DFT results

crystal & case & method & remark & increase in potential energy at t = 259.5 fs [eV] \\
\hline
a-HfO$_2$ with 6.7 OH nm⁻² & recoil ejection of Hf(OH) from the surface, 21.96 eV center-of-mass recoil of Hf(OH) along the outward normal, with its Hf atom 3.64 Å below the highest atom and 5 Hf-O bonds to the substrate, cell area 1.19 nm², T = 0 K, one trajectory & r2SCAN molecular dynamics & may be off, as the trajectory didn't conserve energy well; a learned potential made the glass & 14.18 \\